Calculated properties

With r²SCAN+rVV10//rev-vdW-DF2, we obtain for the reaction Ru(acac)2(CO)2* → Ru(CH3C(O)CHC(CH2)O)(acac)(CO)2* + H* on Ru(0001) precovered with 12.6 Si per nm² (1.59 nm² cell, acac: acetylacetonate) (remark: the same calculation in rev-vdW-DF2 missed its lab check on clean surfaces' barriers; the layer has a lower arrangement that the search missed; the search may have missed a lower arrangement of the layer; DFT didn't follow the whole path) an energy of the transition state relative to the gas-phase reactant of -0.83 eV. Calculations on gaseous CuH2 (name: copper dihydride) with binary-encounter-Bethe (BEB) theory on G0W0 levels//ωB97X-D3(BJ) (remark: not checked against measurements) yield a peak total electron-impact ionization cross section of 4.37 Å² and an electron energy at the peak of the ionization cross section of 115 eV. Calculations on Cd at a substitutional site in c-elemental silicon (total magnetic moment 2 μB for q = 0 and 1 μB for q = -1) with r²SCAN (remark: the spin is unsure; such values missed their lab check) yield an emission width at 0 K (hole capture at charge -1) of 0.07 eV. Calculations on (Ga, Lu) co-doped layered hexagonal AlN with 8.33% Ga and 8.33% Lu on the cation sites, layers held flat (zero external stress, random alloy modelled by one Al₄₀Ga₄Lu₄N₄₈ SQS) with r²SCAN+rVV10 yield an effective coordination number of N of 4.5 and a mean bond length of N of 1.969 Å. With r²SCAN+rVV10, we obtain for a 6-layer stack of BN in Ab Bc Ca Bc Ab Bc stacking (sites lettered from the bottom, anions in capitals) (remark: not checked against measurements) a valence band maximum relative to the vacuum above (at K) of -5.979 eV, a share of the valence band maximum on layer 1 from the bottom of 100 %, a share of the valence band maximum on layer 2 from the bottom of 0.00 %, a share of the valence band maximum on layer 3 from the bottom of 0.00 %, a share of the valence band maximum on layer 4 from the bottom of 0.00 % and a share of the valence band maximum on layer 5 from the bottom of 0.00 %. Calculations on the reaction Rh(EtCp)(CO)2* → Rh(cyclo[C(CHCH3)CHCHCHCH])(CO)2* + H* on Rh(111) precovered with 10.2 H per nm² (lateral cell area: 1.57 nm²) with harmonic transition-state theory on optB88-vdW//rev-vdW-DF2 (remark: the same calculation in rev-vdW-DF2 missed its lab check on clean surfaces' barriers; may be too fast, as any rise to the separated fragments isn't counted) yield a log10 of the forward rate constant in s⁻¹ (200 °C) of 7.5, a log10 of the forward rate constant in s⁻¹ (300 °C) of 8.4, a log10 of the forward rate constant in s⁻¹ (400 °C) of 9.0 and a log10 of the reaction probability per collision from the gas (300 °C, if the layer doesn't block it) of 0.0. Calculations on the dissociation of adsorbed Al(CH3)2Cp into adsorbed Al(CH3)Cp and adsorbed CH₃ on Al/Co-terminated CoAl(110) with rev-vdW-DF2 (remark: this method missed its lab check; an adsorbate's ring lies on the surface, and has nearly left its metal; no saddle, as the path falls straight to the products; the top lies below the separated reactants or products) yield an energy of the proposed path's top above the adsorbed reactant of -0.06 eV. With RPBE//r²SCAN+rVV10, we obtain for the reaction Hf(SCH3)* + F* + CH3SH(g) → Hf(SCH3)2* + HF(g) at a top Hf atom (originally bonded to 6 F; already out on the surface, 6.3 Å from its lattice site) on fluorinated (1̄11)-oriented slab of monoclinic HfO₂ with 18.3 × 10¹⁴ fluorine atoms per cm² (on a reconstructed surface, cell area 1.31 nm²) (remark: not checked against measurements; includes a rearrangement of the surface; the surface has many rebuilt forms, and lower ones may exist; the surface is metastable, as it has a lower form) a reaction energy of the ligand's uptake of 0.21 eV.